Computed values

Au (Im-3m)
functional: SG4
density of states within about 0.4 eV of the Fermi level: 0.277 states/eV per atom

Pt<sub>2</sub>Cu<sub>3</sub>Ag<sub>3</sub> (#166), (1+1) SL
functional: AM05
calculated band gap: 0.00 eV

BaMgBiH (P4/nmm)
functional: PET-OMat-S (machine-learned potential)
bulk modulus: 26 GPa

CoNiPt<sub>2</sub> (#47), (1+1) SL
functional: DFT (PBEsol)
formation energy: -0.09 eV per atom

Mg<sub>2</sub>LaSmCu<sub>4</sub> (#187), (1+1) SL
functional: DFT (PBEsol)
net magnetic moment: 0.76 μB per atom

Ag<sub>4</sub>PtAu (#164), (1+1) SL
functional: DFT-LDA
density of states within about 0.4 eV of the Fermi level: 0.304 states/eV per atom

YPt<sub>2</sub>Ga<sub>2</sub> (#129)
functional: r2SCAN meta-GGA
calculated band gap: 0.00 eV

RhAuCd<sub>2</sub>In<sub>2</sub> (#99), (1+1) SL
functional: PET-MAD-S 1.6 (machine-learned potential)
formation energy: -0.24 eV per atom

RuPtCoNi2Al3 (R3m), 1 + 1 superlattice
functional: MACE-MPA-0 (machine-learned potential)
bulk modulus: 184 GPa

stannic selenide (#122)
functional: TASK
hole mass (harmonic mean over directions): 0.726 m_e

Zn<sub>2</sub>Pb<sub>2</sub>PBi<sub>2</sub>Sb (#1)
functional: r2SCAN meta-GGA
density of states within about 0.4 eV of the Fermi level: 0.187 states/eV per atom

Y<sub>5</sub>P (#166)
functional: r²SCAN-L
density of states within about 0.4 eV of the Fermi level: 1.309 states/eV per atom

Nb<sub>6</sub>AlSb (#210), (2+2) SL
functional: HSE06 hybrid DFT
calculated band gap: 0.00 eV

Co<sub>2</sub>AsTe<sub>2</sub>, sheet, 2L, θ = 180°, Te atop Te
functional: r²SCAN+D3(BJ)
density of states within about 0.2 eV of the Fermi level: 0.443 states/eV per atom
binding energy of the two layers: 0.312 J/m²

YScAu<sub>2</sub>Cd<sub>2</sub> (#99), (4+4) SL
functional: PET-OMat-S (machine-learned potential)
formation energy: -0.53 eV per atom

Au<sub>4</sub>TiCu (#38), (1+1) SL
functional: PBEsol+DMFT
calculated band gap: 0.00 eV